Computed values

With r2SCAN+rVV10, we obtain for α-NaFeO2-type SrHfN2 a D_calc of 8.63 g cm⁻³, an energy above the lowest-energy combination of other phases of 5 meV per atom and an E_coh of 6.23 eV atom⁻¹.
With r2SCAN, we obtain for Cu8HfTi15O40 (P1) a D_calc of 4.99 g cm⁻³, an energy above the lowest-energy combination of other phases of 69 meV per atom and an E_coh of 6.10 eV atom⁻¹.
Calculations on mitrofanovite Pt3Te4 (R-3m) with r2SCAN+D4 yield a bulk modulus B0 of 62 GPa.
With r2SCAN, we obtain for SrNi3Ge2 (strontium nickel germanide) (P63/mmc, No. 194) an elongation of the Wulff shape of 1, a flatness of the Wulff construction of 1.06, a ⟨γ⟩_Wulff of 1.29 J/m², a nanoparticle formation energy (size 5 nm) of -0.290 eV atom⁻¹, a Wadell sphericity of the Wulff polyhedron of 0.97 and an area fraction of {0001} facets in the Wulff shape of 12.4 %.
With r2SCAN, we obtain for MoSi2-type Zr2Pd a shear modulus μ of 50 GPa and a Young's modulus of 133 GPa.
Calculations on Al2MoO6 (aluminum molybdenum oxide) (P42/mnm, No. 136) with the study of doping limits (r2SCAN+rVV10, against HSE06's band edges) yield an n-type doping limit (E_CBM − EF) of -0.42 eV and an EF − EV at the p-type doping limit of 1.39 eV.
With r2SCAN, we obtain for rhombohedral PdAl a D_calc of 7.73 g cm⁻³, an energy above the lowest-energy combination of other phases of 6 meV per atom, an E_coh of 4.77 eV atom⁻¹ and a DOS at the Fermi level of 0.21 per eV per atom. Experimentally, PdAl (R-3) has a density of 7.75 g/cm³ (rhombohedral, 298 K, X-ray density, X-ray diffraction).
With r2SCAN, we obtain for AgIn11(PF6)12 (P-3m1, No. 164) a mean atomic volume of 14.8 Å3/atom.
Calculations on RbAuTe (rubidium gold telluride) (Pmma, No. 51) with r2SCAN (remark: another defect is cheaper) yield a lowest antisite pair formation energy of 2.15 eV.
With r2SCAN, we obtain for In2GeSe (I-42d, No. 122) a calculated energy gap of 0.16 eV.
With RPBE, we obtain for the (01-12) face of Sc3Hf5N8 (scandium hafnium nitride) (R-3m, No. 166) (remark: on the ScHfN2 side of (01−12), with the saddle 0.12 eV below the gas) an activation barrier Ea for dissociating gaseous H2O on the surface, calculated with the RPBE functional of 0.00 eV.
With r2SCAN, we obtain for Tb16IrP15 (Im-3m) a D_calc of 7.17 g cm⁻³ and an energy above the lowest-energy combination of other phases of 39 meV per atom.
With DD-r2SCANH with spin-orbit coupling, we obtain for NaInTe2 (sodium indium telluride) (I4/mcm, No. 140) a calculated energy gap of 1.46 eV.
Calculations on the (10-11) face of intermetallic Mn4Fe3Al (R-3m, No. 166) (slab: large) with RPBE yield an E_ads(C) from RPBE of 1.06 eV, an E_ads(O) from RPBE of -1.09 eV and a difference in energy of adsorption (C minus O) at the GGA-RPBE level of 2.15 eV.
Calculations on Sc2Si2O7 (P21/c, No. 14) with a search for hops corrected in HSE06 (with a learned potential, which alone relaxed some or all structures) (remark: here with no correction for the supercell's size) yield a copper interstitial migration energy along the most favorable pathway (HSE06) of 1.27 eV.
Calculations on Y3RuGa3 (Cmcm) with r2SCAN yield a net magnetic moment μ of 0.00 μB/atom.
Calculations on the (10-3) surface of SO3 (P21/c) with r2SCAN+rVV10 yield a specific surface energy of 0.13 J/m².
Calculations on a neutral O vacancy (VO) in Gd3BiO3 (gadolinium bismuth oxide) (C2/m, No. 12) with r2SCAN yield a ΔM_tot per vacancy of 0.00 μ_B.
With r2SCAN, we obtain for YBiV2O8 (yttrium bismuth vanadium oxide) (I-4m2, No. 119) a mean atomic volume of 13.8 Å3/atom.
With r2SCAN, we obtain for intermetallic Y6FeBi2 (P-62m, No. 189) a max. atomic moment of 2.80 μ_B, a magnetization of 0.02 T and an unsigned degree of spin polarisation at EF of 2 %.
Calculations on SrCuN (strontium copper nitride) (Pnma, No. 62) with r2SCAN yield a calculated energy gap of 0.36 eV.
Calculations on Ni8AlB15O32 (P1) with r2SCAN+U yield a max. atomic moment of 1.72 μ_B, a magnetization of 0.00 T and a FM stabilisation energy against the most favourable competing order of -6 meV per magnetic atom.
Calculations on PdIr7N16 (palladium iridium nitride) (P1, No. 1) with r2SCAN yield a mean atomic volume of 9.2 Å3/atom.
With r2SCANh, we obtain for YSc7In24S48 (R3) an E_form of -1.12 eV atom⁻¹.